{"compound": "monoclinic Cs2MnP2Se6", "space_group": "P21/c, No. 14", "method": "r2SCAN+rVV10", "separation of the two highest valence bands in the VBM spin channel [eV]": 0.00}
{"compound": "triclinic Cs2Li2TiO4", "space_group": "P-1, No. 2", "method": "GW (G0W0 from r2SCAN)", "computed smallest direct band-gap energy Eg,dir [eV]": 6.63, "renormalisation factor Z at the valence-band maximum": 0.76, "spectral weight of the quasiparticle peak at the CBM": 0.84, "computed E_gap with SO coupling [eV]": 6.51, "computed lowest direct bandgap including spin-orbit interaction [eV]": 6.62}
{"compound": "trigonal GdCrSO6", "space_group": "P-31c, No. 163", "method": "r2SCAN+U shifted to the HSE06 gap", "index of refraction at 589 nm for light polarized perpendicular to the c-axis": 2.03, "refractive index along the c axis at 589 nm": 1.95}
{"compound": "monoclinic Mn(NH3)2F2", "space_group": "C2/m, No. 12", "method": "r2SCAN+U+rVV10", "F 2p orbital occupancy per atom": 5.7, "centre of gravity of the occupied F 2p states with respect to the top of the valence band [eV]": -4.54}